Simulation summary

BaZnGe (#194) (+2.4% biaxial strain in the (0001) plane) was studied in MACE-MPA-0 (machine-learned potential), where its strain-induced change in total energy equals 8.611 meV per atom and its ⟨σ∥⟩ (tension positive) equals 1.921 GPa.

thortveitite-type Sc2Ge2O7 (C2/m) (-1.5% biaxial strain in the (100) plane) was studied in rigid-ion Morse (force field), where its strain-induced change in total energy equals 4.671 meV per atom and its ⟨σ∥⟩ (tension positive) equals -4.006 GPa.

Within rVV10, BaBi₂O₄ (#12) (-1.2% biaxial strain in the (100) plane) is found to have a strain-induced change in total energy of 1.270 meV per atom and a ⟨σ∥⟩ (tension positive) of -0.881 GPa.

BaIrRhO₆ (#149) (-1% uniaxial strain along [0001]) was studied in hybrid DFT (HSE06), where its strain-induced change in total energy equals 0.398 meV per atom and its uniaxial stress (tension positive) equals -0.856 GPa.

Within DFT (r2SCAN), ordered Mg₀.₄Hg₀.₂Zn₀.₄Se (#160) (+2% uniaxial strain along [11-20]) is found to have a strain-induced change in total energy of 1.703 meV per atom and a uniaxial stress (tension positive) of 1.066 GPa.

Na2Bi2O2SSe (P4mm) (+0.75% uniaxial strain along [001]) was studied in DFT (r2SCAN), where its strain-induced change in total energy equals 0.261 meV per atom and its uniaxial stress (tension positive) equals 0.578 GPa.

Within DFT (PBEsol), GaAlN2 (P4/nmm) (-0.8% biaxial strain in the (001) plane) is found to have a strain-induced change in total energy of 1.736 meV per atom and a ⟨σ∥⟩ (tension positive) of -3.594 GPa.

Within DFT (r2SCAN), beta-cristobalite SiO₂ (#122) (+1% uniaxial strain along [100]) is found to have a strain-induced change in total energy of 0.049 meV per atom and a uniaxial stress (tension positive) of 0.624 GPa.

Within GFN1-xTB (tight binding), ordered AlP₀.₅As₀.₂₅Sb₀.₂₅ (#38) (+1.5% biaxial strain in the (001) plane) is found to have a strain-induced change in total energy of 2.615 meV per atom and a ⟨σ∥⟩ (tension positive) of 1.244 GPa.

Within PET-MAD-S 1.6 (machine-learned potential), C15 TaV₂ (+0.8% biaxial strain in the (111) plane) is found to have a strain-induced change in total energy of 1.558 meV per atom and a ⟨σ∥⟩ (tension positive) of 2.077 GPa.

MgCdZnO3 (P3m1) (+1.5% uniaxial strain along [1-100]) was studied in DFT (r2SCAN), where its strain-induced change in total energy equals 0.858 meV per atom and its uniaxial stress (tension positive) equals 1.431 GPa.

Within MACE-MPA-0 (machine-learned potential), AgAlS₂ (#156) (+3.38% shear strain between [0001] and [11-20]) is found to have a strain-induced change in total energy of 1.092 meV per atom and a tangential stress of 0.249 GPa.

Within rVV10, AgBS₂ (#15) (-3% biaxial strain in the (001) plane) is found to have a strain-induced change in total energy of 10.41 meV per atom and a ⟨σ∥⟩ (tension positive) of -2.886 GPa.

BaTiP₂S₈ (#147) (+4.5% biaxial strain in the (0001) plane, other dimensions held) was studied in PET-OMat-S+D3(BJ) (machine-learned potential), where its strain-induced change in total energy equals 24.12 meV per atom and its ⟨σ∥⟩ (tension positive) equals 3.572 GPa.

Within EAM (force field), Heusler TaCo₂Al (-2.25% biaxial strain in the (001) plane, other dimensions held) is found to have a strain-induced change in total energy of 13.01 meV per atom and a ⟨σ∥⟩ (tension positive) of -7.277 GPa.

Within SCAN+rVV10, Al₂Se₅ (#12) (-3% uniaxial strain along [010], other dimensions held) is found to have a strain-induced change in total energy of 7.526 meV per atom and a uniaxial stress (tension positive) of -3.235 GPa.

Within vdW-DF, wurtzite CdSe (+1% biaxial strain in the (10-10) plane) is found to have a strain-induced change in total energy of 0.973 meV per atom and a ⟨σ∥⟩ (tension positive) of 0.520 GPa.

ordered W₀.₂₅Mo₀.₇₅S₁.₅Te₀.₅ (#156) (+2.4% biaxial strain in the (0001) plane) was studied in r²SCAN+rVV10, where its strain-induced change in total energy equals 17.08 meV per atom and its ⟨σ∥⟩ (tension positive) equals 5.535 GPa.

CsTiO₆Cl (#149) (-1.2% biaxial strain in the (0001) plane) was studied in DFT-LDA, where its strain-induced change in total energy equals 3.796 meV per atom and its ⟨σ∥⟩ (tension positive) equals -3.163 GPa.

RbO₂Cl (#63) (+1% biaxial strain in the (001) plane, other dimensions held) was studied in DFT (PBEsol), where its strain-induced change in total energy equals 0.539 meV per atom and its ⟨σ∥⟩ (tension positive) equals 0.424 GPa.

wurtzite MgTe (P63mc) (+1.5% shear strain between [11-20] and [1-100]) was studied in MACE-MPA-0 (machine-learned potential), where its strain-induced change in total energy equals 0.270 meV per atom and its tangential stress equals 0.168 GPa.

Within rVV10, hexagonal La2O3 (P-3m1) (+2.4% biaxial strain in the (10-10) plane, other dimensions held) is found to have a strain-induced change in total energy of 13.97 meV per atom and a ⟨σ∥⟩ (tension positive) of 5.328 GPa.

K₂HfCl₂I₄ (#12) (+2.4% uniaxial strain along [001], other dimensions held) was studied in DFT (PBEsol), where its strain-induced change in total energy equals 1.451 meV per atom and its uniaxial stress (tension positive) equals 0.508 GPa.

Within DFT (PBEsol), ordered Mg₀.₇₅Cd₀.₂₅Te₀.₂₅S₀.₇₅ (#160) (+1% uniaxial strain along [11-20], other dimensions held) is found to have a strain-induced change in total energy of 0.608 meV per atom and a uniaxial stress (tension positive) of 0.764 GPa.